r²SCAN run on HfO2 in Pca21, In on Hf's site, net spin 1 μB at charge 0 and 0 μB at charge -1 (remark: the same atoms are lower as another defect; from an extrapolated curve; such barriers missed their lab check, and real ones can be far lower) finished: Eb,p (classical, CC diagram, q = -1 before capture) = 0.17 eV, hole capture barrier from Marcus theory (initial charge state -1) = 0.19 eV